Calculated properties

Crystal & System & Theory & Result \\
\hline
pristine molybdenum (100) surface & recoil ejection of Mo from the surface, outermost Mo, 9-fold Mo-Mo bonded to the surface, knocked at 25° to the outward normal with a random open azimuth, 8.699 eV recoil, single trajectory, 0.79 nm² slab cell, 0 K & r2SCAN molecular dynamics & kinetic energy of the Mo along the normal (at 148.22 fs) 0.96 eV; kinetic energy of the Mo along the normal (at 186.66 fs) 0.60 eV; kinetic energy of the Mo along the normal (at 235.38 fs) 0.38 eV \\
F-doped ML MoS₂, 1.4 nm⁻² of F on S sites & recoil ejection of Mo from the surface, 0 K, 1.40 nm² cell, one trajectory: Mo kicked outward along the normal with 17.59 eV, 5 Mo-S and 1 Mo-F bonds to the surface, 1.58 Å below the topmost atom & r2SCAN molecular dynamics & kinetic energy of the Mo along the normal (at 9.12 fs) 14.07 eV; kinetic energy of the Mo along the normal (at 20.53 fs) 8.14 eV; kinetic energy of the Mo along the normal (at 34.86 fs) 6.25 eV; kinetic energy of the Mo along the normal (at 47.66 fs) 5.93 eV; kinetic energy of the Mo along the normal (at 63.47 fs) 5.50 eV; kinetic energy of the Mo along the normal (at 77.3 fs) 4.81 eV \\